Calculated properties

Calculations on cubic Al5Te4Se4 [F-43m] with r2SCAN yield a shear modulus μ of 3 GPa and an elastic modulus of 8 GPa.
Calculations on monoclinic MnTi2O6 [C2/m] with r2SCAN+U yield a shear modulus μ of 113 GPa and an elastic modulus of 290 GPa.
With PBEsol, we obtain for Ti3ZnO [P4/mbm] a shear modulus μ of 53 GPa and an elastic modulus of 144 GPa.
Calculations on V12CuGe3 [Pmmm] with r2SCAN yield a shear modulus μ of 82 GPa and an elastic modulus of 209 GPa.
Calculations on tetragonal Ti4Os5Al [P4/mmm] with r2SCAN yield a shear modulus μ of 140 GPa and an elastic modulus of 357 GPa.
Calculations on orthorhombic Sr7In3O2 [Cmmm] with r2SCAN yield a shear modulus μ of 27 GPa and an elastic modulus of 67 GPa.
Calculations on YZrGa3 [Immm] with r2SCAN yield a shear modulus μ of 62 GPa and an elastic modulus of 152 GPa.
With r2SCAN, we obtain for tetragonal NdCdSn [I4/mmm] a shear modulus μ of 37 GPa and an elastic modulus of 92 GPa.
With r2SCAN+rVV10, we obtain for BiInTe2 [R-3m] a shear modulus μ of 24 GPa and an elastic modulus of 60 GPa.
Calculations on Ti5Al2C3 MAX phase with r2SCAN yield a shear modulus μ of 132 GPa and an elastic modulus of 309 GPa.
With r2SCAN+rVV10, we obtain for cubic CoScTe [F-43m] a shear modulus μ of 76 GPa and an elastic modulus of 190 GPa.
Calculations on K2MnTe2 [Ibam] with r2SCAN yield a shear modulus μ of 8 GPa and an elastic modulus of 22 GPa.
Calculations on monoclinic Li2CO3 with r2SCAN yield a shear modulus μ of 27 GPa and an elastic modulus of 71 GPa.
With r2SCAN+rVV10, we obtain for monoclinic Hg3ZrTe2Cl6 [P21/c] a shear modulus μ of 9 GPa and an elastic modulus of 23 GPa.
With r2SCAN, we obtain for tetragonal V2Al [I4/mmm] a shear modulus μ of 90 GPa and an elastic modulus of 218 GPa.
With r2SCAN, we obtain for orthorhombic CuBeGaSe3 [C2221] a shear modulus μ of 38 GPa and an elastic modulus of 98 GPa.
Calculations on orthorhombic LaRhGa4 [Pmma] with r2SCAN+rVV10 yield a shear modulus μ of 46 GPa and an elastic modulus of 118 GPa.
Calculations on orthorhombic ThRe2SiC [Cmcm] with r2SCAN yield a shear modulus μ of 84 GPa and an elastic modulus of 224 GPa.
Calculations on orthorhombic Gd3FeO6 [Cmc21] with r2SCAN yield a shear modulus μ of 60 GPa and an elastic modulus of 158 GPa.
Calculations on Fe8Al2Ge [C2/m] with r2SCAN yield a shear modulus μ of 52 GPa and an elastic modulus of 140 GPa.
Calculations on In2ZrSe3 [P21/m] with r2SCAN yield a shear modulus μ of 9 GPa and an elastic modulus of 22 GPa.
With r2SCAN+U+rVV10, we obtain for Ag2CuCoO4 [P2/m] a shear modulus μ of 48 GPa and an elastic modulus of 132 GPa.
With r2SCAN+rVV10, we obtain for cubic Be4Te3Se [P-43m] a shear modulus μ of 46 GPa and an elastic modulus of 111 GPa.
Calculations on orthorhombic Ta3O7F [Cmm2] with r2SCAN yield a shear modulus μ of 113 GPa and an elastic modulus of 292 GPa.
With r2SCAN, we obtain for orthorhombic TiSn3O8 [Immm] a shear modulus μ of 101 GPa and an elastic modulus of 263 GPa.
Calculations on orthorhombic Gd2Co2Al [Immm] with r2SCAN yield a shear modulus μ of 30 GPa and an elastic modulus of 81 GPa.
With r2SCAN+rVV10, we obtain for trigonal Rh2In2Sn [P-3m1] a shear modulus μ of 58 GPa and an elastic modulus of 152 GPa.
With r2SCAN+U, we obtain for monoclinic Fe2Ti2O7 [C2/m] a shear modulus μ of 51 GPa and an elastic modulus of 138 GPa.
With r2SCAN, we obtain for monoclinic La2B8O15 [P2/c] a shear modulus μ of 124 GPa and an elastic modulus of 304 GPa.
With r2SCAN+U, we obtain for BaGa2O(PO4)2 [C2] a shear modulus μ of 37 GPa and an elastic modulus of 95 GPa.
Calculations on orthorhombic MoOF3 [Cmcm] with r2SCAN yield a shear modulus μ of 49 GPa and an elastic modulus of 118 GPa.
Calculations on rhombohedral Pt4Ag [R-3m] with r2SCAN yield a shear modulus μ of 55 GPa and an elastic modulus of 152 GPa.